Compound & Case & Functional & Remark & Length of the new Hf-O bond in the product [Å] \\
\hline
amorphous SiO$_2$ with 4.1×10¹⁴ OH/cm² & reaction (O)2Hf(NEtMe)2* + H2O → (O)2Hf(NEtMe)(OH)* + HNEtMe (co-reactant's ligand exchange; following O-H* + Hf(NEtMe)4 → O-Hf(NEtMe)3* + HNEtMe and then O-H* + O-Hf(NEtMe)3* → (O)2Hf(NEtMe)2* + HNEtMe; the grafted Hf is bonded to two O of the surface), lateral cell area of 1.45 nm² & r²SCAN+rVV10 & one patch of a glass that a learned potential made; the reference surface relaxed to a lower form & 1.94 \\
amorphous HfO$_2$ with 6.7 OH per 100 Å² of surface & reaction O-H* + HfCp2Me2 → O-Hf(C5H5)Me2* + CpH (HfCp2Me2 = bis(cyclopentadienyl)dimethylhafnium), slab cell with a surface area of 1.19 nm² & r²SCAN+rVV10 & one patch of a glass that a learned potential made & 1.91 \\